First-principles data

crystal; space group; theory; remark; energy of mixing from BeCdSn2P4 and BeCdSi2P4 in the I-4 structure [meV/atom]
BeCdSnSiP4; I-4; HSE06; doubtful: it includes the strain energy of another functional's geometry; 31.34